Task: estimate the HSE06 hybrid DFT result for V2Pd2C (R-3m).
Answer: E_form -0.50 eV atom⁻¹

Q: What does r2SCAN+rVV10 give for P4Se3 (R-3m, rhombohedral)?
A: The E_form is 0.12 eV atom⁻¹.

Task: estimate the r2SCAN meta-GGA result for NaHg2GaS4 (I-42m, tetragonal).
Answer: E_form -0.68 eV atom⁻¹

Task: estimate the PET-OMat-S (machine-learned potential) result for Ba2Ir2CuRhB4 (C222, orthorhombic).
Answer: E_form -0.32 eV atom⁻¹

Task: estimate the optB88-vdW result for LaYAuGe (Amm2, orthorhombic) (remark: doubtful: it includes the strain energy of another functional's geometry).
Answer: E_form -0.85 eV atom⁻¹

Task: estimate the DFT-LDA result for MoSnS2Se2 (Pm) (remark: doubtful: it includes the strain energy of another functional's geometry).
Answer: E_form -0.45 eV atom⁻¹

Q: What does LAK give for InGa3P2Sb2 (Pm, monoclinic) (remark: doubtful: it includes the strain energy of another functional's geometry)?
A: The E_form is -0.28 eV atom⁻¹.

Task: estimate the r2SCAN+rVV10 result for InAlSSe (Pm) (remark: doubtful: it includes the strain energy of another functional's geometry).
Answer: E_form -0.79 eV atom⁻¹

Task: estimate the DFT-LDA result for Mg2VI6 (P-31m, trigonal).
Answer: E_form -1.20 eV atom⁻¹

Task: estimate the r2SCAN+D3(BJ) result for KAlS2 (P-4m2, tetragonal).
Answer: E_form -1.39 eV atom⁻¹

Q: What does r2SCAN+D3(BJ) give for Hf3Se4Te2 (C2/m, monoclinic)?
A: The E_form is -1.35 eV atom⁻¹.

Q: What does N12 give for LaCoIrGe2 (I-4m2, tetragonal)?
A: The E_form is -0.82 eV atom⁻¹.